Relaxed structures from a DFT study of a Ge vacancy near the interface of pseudomorphic Ge on Si(001)

They can include metastable forms and reference structures, such as a clean host or a free molecule. Learned potentials proposed many of the starting structures, and made any amorphous part.

A periodic cell (Ge119Si120, charge +1, net moment 1 μB), relaxed in r2SCAN:
239
Lattice="12.174 0 0 0 12.174 0 0 0 33.8162" pbc="T T T"
Ge 7.908 0.609 0.712
Ge 11.564 1.827 0.712
Ge 3.045 3.044 0.713
Ge 6.697 4.263 0.713
Ge 10.352 5.481 0.713
Ge 1.83 6.696 0.713
Ge 5.478 7.915 0.713
Ge 9.128 9.13 0.712
Ge 0.606 10.347 0.712
Ge 4.255 11.566 0.712
Ge 12.171 0 2.176
Ge 3.65 1.218 2.18
Ge 7.303 2.437 2.178
Ge 10.96 3.655 2.178
Ge 2.441 4.871 2.179
Ge 6.09 6.09 2.179
Ge 9.741 7.307 2.177
Ge 1.217 8.522 2.177
Ge 4.864 9.741 2.177
Ge 8.516 10.957 2.175
Ge 1.821 0.608 3.634
Ge 5.477 1.826 3.634
Ge 9.132 3.046 3.629
Ge 0.616 4.259 3.632
Ge 4.268 5.48 3.637
Ge 7.918 6.697 3.635
Ge 11.568 7.913 3.635
Ge 3.041 9.129 3.637
Ge 6.689 10.35 3.631
Ge 10.343 11.563 3.628
Ge 6.084 0 5.1
Ge 9.736 1.217 5.089
Ge 1.216 2.434 5.101
Ge 4.874 3.653 5.101
Ge 8.527 4.87 5.097
Ge 0.008 6.085 5.094
Ge 3.656 7.306 5.101
Ge 7.302 8.526 5.092
Ge 10.955 9.741 5.095
Ge 2.428 10.956 5.099
Ge 10.358 5.472 6.55
Ge 7.916 0.61 6.552
Ge 11.557 1.821 6.55
Ge 3.046 3.044 6.555
Ge 6.704 4.257 6.559
Ge 1.83 6.696 6.558
Ge 5.485 7.913 6.559
Ge 9.127 9.135 6.551
Ge 0.603 10.35 6.562
Ge 4.256 11.562 6.556
Ge 12.162 0.004 8.027
Ge 3.648 1.216 8.02
Ge 7.309 2.429 8.027
Ge 10.947 3.642 8.02
Ge 2.436 4.869 8.023
Ge 6.095 6.085 8.021
Ge 9.744 7.305 7.999
Ge 1.219 8.523 8.021
Ge 4.873 9.74 8.021
Ge 8.531 10.964 8.02
Ge 1.819 0.62 9.479
Ge 5.48 1.811 9.476
Ge 9.129 3.035 9.497
Ge 0.599 4.251 9.469
Ge 4.263 5.481 9.476
Ge 7.933 6.688 9.468
Ge 11.555 7.919 9.468
Ge 3.049 9.126 9.479
Ge 6.708 10.355 9.472
Ge 10.349 11.568 9.502
Ge 4.873 3.643 10.929
Ge 12.141 6.08 10.913
Ge 3.659 7.304 10.946
Ge 7.345 8.528 10.913
Ge 2.428 10.962 10.929
Ge 9.735 1.215 10.979
Ge 1.214 2.444 10.955
Ge 8.516 4.873 10.957
Ge 10.966 9.731 10.958
Ge 6.084 12.163 10.954
Ge 7.898 0.606 12.432
Ge 11.578 1.823 12.431
Ge 3.057 3.046 12.4
Ge 6.673 4.268 12.401
Ge 10.341 5.479 12.419
Ge 1.789 6.674 12.354
Ge 5.524 7.934 12.358
Ge 9.142 9.127 12.423
Ge 0.635 10.334 12.409
Ge 4.245 11.562 12.399
Ge 2.479 4.905 13.848
Ge 4.826 9.705 13.847
Ge 3.648 1.216 13.87
Ge 7.298 2.462 13.876
Ge 10.987 3.667 13.89
Ge 6.055 6.114 13.85
Ge 9.743 7.303 13.9
Ge 1.259 8.489 13.854
Ge 8.49 10.938 13.891
Ge 0.002 12.142 13.877
Ge 1.877 0.453 15.327
Ge 5.426 1.978 15.326
Ge 9.14 3.068 15.329
Ge 0.686 4.239 15.326
Ge 4.117 5.943 15.331
Ge 7.864 6.735 15.331
Ge 11.618 7.872 15.332
Ge 3.196 8.663 15.334
Ge 6.619 10.366 15.328
Ge 10.338 11.537 15.331
Ge 4.819 3.926 16.748
Ge 2.482 10.679 16.747
Ge 6.023 0.074 16.771
Ge 9.736 1.215 16.774
Ge 1.276 2.357 16.771
Ge 8.598 4.933 16.784
Ge 0.296 6.137 16.824
Ge 7.006 8.467 16.824
Ge 10.88 9.672 16.784
Si 7.888 0.617 18.165
Si 11.586 1.814 18.165
Si 3.073 3.084 18.173
Si 6.718 4.327 18.172
Si 10.496 5.527 18.163
Si 2.286 6.837 18.212
Si 5.014 7.768 18.211
Si 8.979 9.078 18.161
Si 0.585 10.277 18.172
Si 4.226 11.524 18.174
Si 3.649 1.217 19.504
Si 7.291 2.457 19.506
Si 10.986 3.66 19.513
Si 9.737 7.303 19.518
Si 8.487 10.945 19.512
Si 0.009 12.148 19.506
Si 2.473 4.899 19.552
Si 6.042 6.107 19.552
Si 1.256 8.497 19.553
Si 4.823 9.707 19.55
Si 1.822 0.62 20.878
Si 5.478 1.814 20.878
Si 9.133 3.055 20.86
Si 0.619 4.284 20.887
Si 7.905 6.701 20.881
Si 11.568 7.906 20.883
Si 6.68 10.322 20.884
Si 10.341 11.551 20.86
Si 4.278 5.437 20.952
Si 3.021 9.169 20.952
Si 9.737 1.216 22.218
Si 1.218 2.445 22.24
Si 8.512 4.866 22.237
Si 10.96 9.741 22.238
Si 6.08 12.162 22.239
Si 4.876 3.614 22.284
Si 12.162 6.089 22.255
Si 3.649 7.303 22.262
Si 7.31 8.518 22.255
Si 2.422 10.994 22.283
Si 7.915 0.603 23.591
Si 11.558 1.83 23.592
Si 3.035 3.031 23.623
Si 6.704 4.246 23.619
Si 10.334 5.477 23.608
Si 1.819 6.698 23.615
Si 5.48 7.91 23.615
Si 9.138 9.132 23.608
Si 0.594 10.363 23.619
Si 4.263 11.577 23.623
Si 12.16 0.012 24.973
Si 3.65 1.217 24.989
Si 7.312 2.423 24.971
Si 10.95 3.65 24.964
Si 2.429 4.869 24.971
Si 6.088 6.081 24.97
Si 9.736 7.305 24.97
Si 1.211 8.528 24.97
Si 4.87 9.74 24.971
Si 8.522 10.959 24.964
Si 1.817 0.608 26.335
Si 5.482 1.828 26.335
Si 9.132 3.038 26.333
Si 0.602 4.259 26.327
Si 4.259 5.477 26.329
Si 7.911 6.696 26.331
Si 11.562 7.914 26.33
Si 3.04 9.133 26.329
Si 6.697 10.351 26.328
Si 10.34 11.571 26.333
Si 6.086 0 27.692
Si 9.736 1.218 27.699
Si 1.213 2.436 27.692
Si 4.871 3.655 27.692
Si 8.521 4.869 27.689
Si 12.171 6.087 27.689
Si 3.65 7.305 27.687
Si 7.303 8.524 27.689
Si 10.952 9.742 27.689
Si 2.429 10.956 27.692
Si 3.042 3.045 29.049
Si 10.347 5.478 29.05
Si 1.825 6.695 29.047
Si 5.476 7.915 29.047
Si 9.128 9.132 29.05
Si 4.257 11.566 29.049
Si 7.909 0.61 29.055
Si 11.564 1.827 29.055
Si 6.696 4.264 29.051
Si 0.604 10.347 29.051
Si 12.172 0 30.413
Si 3.65 1.219 30.41
Si 7.302 2.438 30.413
Si 10.956 3.654 30.413
Si 2.435 4.871 30.409
Si 6.087 6.09 30.409
Si 9.738 7.306 30.409
Si 1.215 8.521 30.409
Si 4.866 9.74 30.409
Si 8.519 10.957 30.412
Si 1.824 0.609 31.771
Si 5.475 1.828 31.771
Si 9.13 3.045 31.773
Si 0.61 4.262 31.771
Si 4.262 5.48 31.77
Si 7.913 6.698 31.77
Si 11.565 7.913 31.77
Si 3.041 9.131 31.769
Si 6.691 10.349 31.771
Si 10.345 11.565 31.772
Si 6.082 0.001 33.127
Si 9.737 1.219 33.128
Si 1.218 2.436 33.128
Si 4.87 3.655 33.127
Si 8.523 4.873 33.128
Si 0.002 6.089 33.127
Si 3.652 7.306 33.125
Si 7.302 8.523 33.126
Si 10.954 9.739 33.126
Si 2.431 10.956 33.125

A periodic cell (Ge119Si120), relaxed in HSE06:
239
Lattice="12.174 0 0 0 12.174 0 0 0 33.8162" pbc="T T T"
Ge 7.911 0.609 0.7
Ge 11.565 1.827 0.7
Ge 3.044 3.044 0.702
Ge 6.694 4.263 0.702
Ge 10.347 5.48 0.701
Ge 1.826 6.695 0.703
Ge 5.476 7.914 0.703
Ge 9.128 9.13 0.701
Ge 0.608 10.347 0.702
Ge 4.258 11.566 0.702
Ge 0 0 2.166
Ge 3.651 1.218 2.169
Ge 7.302 2.435 2.166
Ge 10.957 3.653 2.166
Ge 2.437 4.869 2.168
Ge 6.086 6.088 2.169
Ge 9.738 7.305 2.168
Ge 1.216 8.521 2.169
Ge 4.865 9.74 2.169
Ge 8.519 10.956 2.166
Ge 1.824 0.609 3.629
Ge 5.478 1.827 3.629
Ge 9.129 3.046 3.623
Ge 0.61 4.258 3.626
Ge 4.261 5.48 3.631
Ge 7.912 6.697 3.629
Ge 11.564 7.913 3.629
Ge 3.04 9.13 3.631
Ge 6.691 10.351 3.626
Ge 10.347 11.563 3.623
Ge 6.088 0.001 5.094
Ge 9.738 1.218 5.08
Ge 1.214 2.434 5.094
Ge 4.87 3.652 5.093
Ge 8.519 4.868 5.09
Ge 0.001 6.083 5.088
Ge 3.651 7.305 5.096
Ge 7.301 8.526 5.088
Ge 10.957 9.742 5.09
Ge 2.432 10.958 5.093
Ge 7.92 0.613 6.55
Ge 11.556 1.823 6.55
Ge 10.35 5.471 6.547
Ge 9.126 9.138 6.547
Ge 3.042 3.046 6.553
Ge 6.697 4.257 6.557
Ge 1.821 6.696 6.554
Ge 5.48 7.914 6.554
Ge 0.605 10.353 6.558
Ge 4.26 11.564 6.553
Ge 12.167 0.006 8.023
Ge 3.651 1.218 8.014
Ge 7.309 2.429 8.023
Ge 10.938 3.641 8.016
Ge 2.426 4.869 8.018
Ge 6.086 6.084 8.017
Ge 9.738 7.305 7.993
Ge 1.216 8.525 8.017
Ge 4.876 9.741 8.018
Ge 8.538 10.969 8.016
Ge 1.821 0.626 9.477
Ge 5.481 1.81 9.476
Ge 9.124 3.036 9.503
Ge 0.591 4.251 9.468
Ge 4.255 5.481 9.475
Ge 7.928 6.687 9.463
Ge 11.549 7.922 9.463
Ge 3.048 9.129 9.475
Ge 6.712 10.359 9.468
Ge 10.352 11.574 9.503
Ge 4.867 3.642 10.925
Ge 12.127 6.079 10.907
Ge 3.651 7.305 10.944
Ge 7.35 8.531 10.907
Ge 2.436 10.969 10.925
Ge 9.738 1.218 10.985
Ge 1.211 2.446 10.954
Ge 8.506 4.875 10.958
Ge 10.97 9.735 10.958
Ge 6.091 12.165 10.954
Ge 1.778 6.673 12.349
Ge 5.525 7.937 12.349
Ge 7.897 0.609 12.441
Ge 11.579 1.827 12.441
Ge 3.055 3.045 12.402
Ge 6.664 4.269 12.406
Ge 10.334 5.48 12.423
Ge 9.143 9.13 12.423
Ge 0.639 10.341 12.405
Ge 4.247 11.565 12.402
Ge 2.468 4.906 13.845
Ge 6.047 6.121 13.85
Ge 1.256 8.489 13.85
Ge 4.834 9.704 13.845
Ge 3.651 1.218 13.877
Ge 7.296 2.468 13.884
Ge 10.986 3.671 13.899
Ge 9.739 7.305 13.906
Ge 8.491 10.939 13.898
Ge 0.007 12.142 13.884
Ge 1.884 0.437 15.338
Ge 5.419 1.998 15.338
Ge 9.139 3.073 15.341
Ge 0.691 4.234 15.339
Ge 4.102 5.969 15.322
Ge 7.857 6.738 15.339
Ge 11.62 7.872 15.339
Ge 3.202 8.641 15.322
Ge 6.612 10.375 15.339
Ge 10.338 11.537 15.341
Ge 6.02 0.087 16.783
Ge 9.739 1.218 16.787
Ge 1.283 2.349 16.783
Ge 4.813 3.953 16.76
Ge 8.603 4.94 16.797
Ge 0.319 6.143 16.833
Ge 6.984 8.466 16.833
Ge 10.875 9.669 16.796
Ge 2.49 10.656 16.759
Si 7.888 0.621 18.179
Si 11.59 1.814 18.179
Si 3.077 3.089 18.187
Si 6.72 4.337 18.185
Si 10.51 5.534 18.174
Si 2.316 6.848 18.235
Si 4.988 7.761 18.235
Si 8.968 9.076 18.174
Si 0.583 10.272 18.184
Si 4.226 11.521 18.187
Si 3.652 1.218 19.514
Si 7.29 2.462 19.516
Si 10.99 3.663 19.522
Si 9.739 7.305 19.529
Si 8.487 10.946 19.522
Si 0.014 12.147 19.515
Si 2.481 4.9 19.568
Si 6.04 6.108 19.569
Si 1.264 8.501 19.569
Si 4.822 9.709 19.567
Si 1.824 0.621 20.886
Si 5.479 1.814 20.886
Si 9.135 3.059 20.865
Si 0.621 4.288 20.894
Si 7.906 6.704 20.889
Si 11.571 7.905 20.889
Si 6.682 10.321 20.894
Si 10.343 11.551 20.865
Si 4.281 5.435 20.968
Si 3.022 9.174 20.968
Si 9.739 1.218 22.22
Si 1.221 2.448 22.244
Si 8.512 4.867 22.242
Si 10.965 9.742 22.242
Si 6.082 12.161 22.244
Si 4.879 3.61 22.294
Si 12.163 6.091 22.263
Si 3.652 7.305 22.271
Si 7.314 8.518 22.263
Si 2.425 10.999 22.294
Si 7.918 0.604 23.593
Si 11.56 1.832 23.593
Si 3.037 3.03 23.629
Si 6.708 4.245 23.624
Si 10.335 5.478 23.611
Si 1.82 6.699 23.62
Si 5.483 7.91 23.62
Si 9.142 9.132 23.611
Si 0.596 10.364 23.624
Si 4.267 11.579 23.629
Si 12.162 0.014 24.973
Si 3.652 1.218 24.992
Si 7.316 2.421 24.973
Si 10.951 3.65 24.964
Si 2.431 4.869 24.973
Si 6.09 6.08 24.972
Si 9.739 7.305 24.971
Si 1.213 8.529 24.972
Si 4.872 9.74 24.973
Si 8.526 10.96 24.964
Si 1.819 0.607 26.334
Si 5.484 1.828 26.334
Si 9.134 3.038 26.331
Si 0.603 4.259 26.326
Si 4.26 5.477 26.328
Si 7.913 6.696 26.329
Si 11.564 7.914 26.329
Si 3.043 9.133 26.328
Si 6.7 10.351 26.326
Si 10.343 11.572 26.332
Si 6.089 -0.001 27.688
Si 9.738 1.218 27.695
Si 1.214 2.436 27.688
Si 4.872 3.654 27.689
Si 8.523 4.868 27.685
Si 12.172 6.086 27.685
Si 3.651 7.305 27.684
Si 7.305 8.523 27.685
Si 10.954 9.741 27.685
Si 2.431 10.955 27.689
Si 7.911 0.61 29.049
Si 11.566 1.826 29.049
Si 3.043 3.044 29.043
Si 6.697 4.263 29.045
Si 10.347 5.478 29.043
Si 1.825 6.695 29.041
Si 5.477 7.915 29.041
Si 9.129 9.132 29.044
Si 0.606 10.346 29.045
Si 4.26 11.565 29.043
Si 0 -0.001 30.404
Si 3.651 1.218 30.4
Si 7.303 2.437 30.403
Si 10.956 3.653 30.403
Si 2.435 4.87 30.4
Si 6.087 6.09 30.401
Si 9.738 7.305 30.401
Si 1.216 8.52 30.401
Si 4.868 9.739 30.4
Si 8.521 10.956 30.403
Si 1.826 0.609 31.76
Si 5.476 1.827 31.76
Si 9.129 3.045 31.761
Si 0.609 4.262 31.76
Si 4.26 5.48 31.758
Si 7.912 6.697 31.759
Si 11.564 7.912 31.759
Si 3.042 9.13 31.759
Si 6.693 10.348 31.76
Si 10.347 11.565 31.761
Si 6.085 0 33.112
Si 9.738 1.218 33.113
Si 1.218 2.435 33.113
Si 4.868 3.654 33.112
Si 8.521 4.871 33.113
Si 0 6.088 33.113
Si 3.651 7.305 33.113
Si 7.302 8.522 33.113
Si 10.956 9.738 33.114
Si 2.434 10.956 33.112

A periodic cell (Ge119Si120, charge -1, net moment 1 μB), relaxed in HSE06:
239
Lattice="12.174 0 0 0 12.174 0 0 0 33.8162" pbc="T T T"
Ge 7.912 0.609 0.701
Ge 11.565 1.826 0.701
Ge 3.043 3.044 0.702
Ge 6.694 4.263 0.702
Ge 10.347 5.479 0.702
Ge 1.826 6.695 0.702
Ge 5.477 7.914 0.702
Ge 9.13 9.13 0.702
Ge 0.609 10.347 0.702
Ge 4.26 11.565 0.702
Ge 0 0 2.168
Ge 3.651 1.218 2.17
Ge 7.302 2.436 2.168
Ge 10.956 3.653 2.168
Ge 2.435 4.87 2.17
Ge 6.086 6.089 2.17
Ge 9.738 7.305 2.17
Ge 1.216 8.521 2.17
Ge 4.867 9.74 2.17
Ge 8.52 10.957 2.168
Ge 1.825 0.608 3.632
Ge 5.477 1.827 3.632
Ge 9.129 3.045 3.628
Ge 0.608 4.26 3.63
Ge 4.261 5.48 3.633
Ge 7.913 6.697 3.632
Ge 11.564 7.912 3.632
Ge 3.042 9.129 3.633
Ge 6.694 10.35 3.63
Ge 10.348 11.564 3.628
Ge 6.087 0.001 5.096
Ge 9.738 1.218 5.088
Ge 1.216 2.434 5.096
Ge 4.87 3.653 5.097
Ge 8.521 4.869 5.095
Ge 0 6.085 5.095
Ge 3.651 7.305 5.099
Ge 7.303 8.525 5.095
Ge 10.956 9.74 5.095
Ge 2.433 10.956 5.097
Ge 7.917 0.61 6.556
Ge 11.56 1.825 6.556
Ge 3.042 3.047 6.558
Ge 6.697 4.26 6.561
Ge 10.348 5.475 6.558
Ge 1.823 6.696 6.561
Ge 5.48 7.914 6.561
Ge 9.129 9.135 6.558
Ge 0.606 10.35 6.561
Ge 4.261 11.562 6.558
Ge 12.169 0.004 8.025
Ge 3.651 1.218 8.017
Ge 7.307 2.431 8.024
Ge 10.947 3.645 8.025
Ge 2.429 4.87 8.027
Ge 6.086 6.085 8.025
Ge 9.738 7.305 8.015
Ge 1.217 8.524 8.025
Ge 4.873 9.74 8.027
Ge 8.53 10.964 8.025
Ge 1.822 0.624 9.48
Ge 5.481 1.812 9.48
Ge 9.127 3.038 9.501
Ge 0.597 4.26 9.486
Ge 4.257 5.482 9.487
Ge 7.919 6.692 9.483
Ge 11.558 7.918 9.483
Ge 3.046 9.128 9.487
Ge 6.706 10.35 9.486
Ge 10.35 11.571 9.501
Ge 4.87 3.639 10.932
Ge 12.156 6.089 10.943
Ge 7.321 8.521 10.943
Ge 2.433 10.97 10.932
Ge 9.738 1.218 10.979
Ge 1.219 2.445 10.958
Ge 8.512 4.87 10.961
Ge 3.652 7.305 10.957
Ge 10.965 9.74 10.961
Ge 6.084 12.165 10.958
Ge 7.901 0.602 12.436
Ge 11.576 1.834 12.436
Ge 3.055 3.055 12.412
Ge 6.673 4.266 12.411
Ge 10.337 5.485 12.427
Ge 1.805 6.689 12.403
Ge 5.498 7.921 12.402
Ge 9.14 9.125 12.427
Ge 0.63 10.344 12.411
Ge 4.248 11.554 12.412
Ge 3.651 1.218 13.87
Ge 7.301 2.452 13.881
Ge 10.992 3.678 13.899
Ge 2.527 4.91 13.879
Ge 6.012 6.074 13.88
Ge 9.739 7.305 13.913
Ge 1.292 8.536 13.881
Ge 4.775 9.7 13.878
Ge 8.485 10.931 13.899
Ge 0.002 12.157 13.881
Ge 1.859 0.514 15.341
Ge 5.444 1.922 15.341
Ge 9.143 3.068 15.336
Ge 0.698 4.272 15.329
Ge 7.851 6.711 15.329
Ge 11.626 7.899 15.329
Ge 6.605 10.338 15.329
Ge 10.333 11.542 15.336
Ge 4.131 5.912 15.451
Ge 3.173 8.698 15.451
Ge 4.85 3.853 16.738
Ge 2.453 10.756 16.738
Ge 6.032 0.033 16.782
Ge 9.738 1.218 16.787
Ge 1.271 2.402 16.782
Ge 8.606 4.929 16.796
Ge 0.324 6.173 16.819
Ge 6.979 8.436 16.819
Ge 10.871 9.68 16.795
Si 7.888 0.61 18.176
Si 11.588 1.826 18.176
Si 3.093 3.08 18.183
Si 6.723 4.306 18.179
Si 10.518 5.539 18.16
Si 2.341 6.867 18.199
Si 4.961 7.742 18.198
Si 8.959 9.07 18.16
Si 0.58 10.304 18.179
Si 4.209 11.53 18.183
Si 3.651 1.218 19.519
Si 7.3 2.451 19.519
Si 10.991 3.671 19.518
Si 2.493 4.912 19.54
Si 6.032 6.098 19.542
Si 9.738 7.305 19.517
Si 1.27 8.512 19.542
Si 4.809 9.697 19.539
Si 8.486 10.938 19.517
Si 0.002 12.158 19.519
Si 1.823 0.619 20.885
Si 5.48 1.817 20.885
Si 9.14 3.057 20.865
Si 0.635 4.292 20.875
Si 7.899 6.699 20.867
Si 11.578 7.911 20.868
Si 6.668 10.317 20.874
Si 10.336 11.553 20.865
Si 4.283 5.436 20.956
Si 3.02 9.173 20.956
Si 9.738 1.218 22.222
Si 1.223 2.452 22.235
Si 8.509 4.869 22.232
Si 12.168 6.094 22.245
Si 7.308 8.516 22.244
Si 10.967 9.74 22.232
Si 6.08 12.158 22.235
Si 4.879 3.615 22.289
Si 3.651 7.305 22.259
Si 2.424 10.995 22.289
Si 7.913 0.603 23.587
Si 11.563 1.832 23.587
Si 3.037 3.032 23.622
Si 6.707 4.248 23.618
Si 10.337 5.48 23.595
Si 1.821 6.699 23.61
Si 5.482 7.91 23.61
Si 9.139 9.13 23.595
Si 0.595 10.361 23.618
Si 4.265 11.578 23.622
Si 12.164 0.014 24.967
Si 3.651 1.218 24.986
Si 7.313 2.422 24.967
Si 10.951 3.652 24.954
Si 2.43 4.87 24.966
Si 6.089 6.082 24.966
Si 9.738 7.305 24.959
Si 1.213 8.527 24.966
Si 4.873 9.74 24.966
Si 8.526 10.957 24.954
Si 1.82 0.607 26.329
Si 5.483 1.829 26.329
Si 9.134 3.038 26.323
Si 0.602 4.259 26.319
Si 4.26 5.478 26.322
Si 7.914 6.696 26.322
Si 11.562 7.913 26.322
Si 3.043 9.132 26.322
Si 6.7 10.35 26.319
Si 10.342 11.571 26.323
Si 6.089 -0.001 27.682
Si 9.738 1.218 27.688
Si 1.214 2.436 27.682
Si 4.871 3.655 27.684
Si 8.523 4.868 27.678
Si 12.171 6.086 27.679
Si 3.651 7.305 27.68
Si 7.306 8.523 27.679
Si 10.954 9.741 27.678
Si 2.432 10.954 27.684
Si 7.912 0.61 29.044
Si 11.565 1.825 29.044
Si 3.042 3.044 29.039
Si 6.697 4.264 29.04
Si 10.347 5.478 29.039
Si 1.825 6.695 29.037
Si 5.478 7.915 29.037
Si 9.13 9.132 29.039
Si 0.606 10.346 29.041
Si 4.26 11.565 29.039
Si 3.651 1.218 30.397
Si 7.303 2.437 30.4
Si 10.955 3.653 30.399
Si 2.434 4.87 30.398
Si 6.087 6.09 30.398
Si 9.738 7.305 30.397
Si 1.216 8.52 30.398
Si 4.869 9.739 30.398
Si 8.521 10.957 30.4
Si 0 12.173 30.4
Si 1.826 0.608 31.758
Si 5.476 1.827 31.758
Si 9.129 3.045 31.759
Si 0.608 4.261 31.758
Si 4.26 5.48 31.756
Si 7.912 6.697 31.757
Si 11.564 7.912 31.757
Si 3.042 9.13 31.756
Si 6.694 10.348 31.757
Si 10.347 11.565 31.759
Si 6.085 0.001 33.111
Si 9.738 1.218 33.112
Si 1.217 2.435 33.111
Si 4.868 3.654 33.111
Si 8.521 4.871 33.112
Si -0.001 6.087 33.112
Si 3.651 7.305 33.112
Si 7.303 8.523 33.112
Si 10.956 9.738 33.112
Si 2.434 10.956 33.111
